Formula	Space group	Case	Theory	Remark	Result
BaSnS$_{3}$	#194	-	PBE	doubtful: the cell is unstable against strain in DFT	elastic stiffness constant C$_{11}$ 71.99 GPa; elastic stiffness constant C$_{12}$ 26.36 GPa; elastic stiffness constant C$_{13}$ 9.58 GPa; elastic stiffness constant C$_{33}$ 95.55 GPa; elastic stiffness constant C$_{44}$ -331.9 GPa
FeO	Fm-3m	+4.5% uniaxial strain along [111]	CHGNet 0.3.0 (machine-learned potential)	-	strain energy 4.412 meV per atom; applied uniaxial stress (σ > 0 for tension) 3.626 GPa
SnC2O6	C222	-	RPBE	-	volume 12.6 Å³ per atom
Au4PO4I	C2/m	-	PBEsol	doubtful	mean nearest-neighbor separation 2.184 Å; lattice constant b 3.571 Å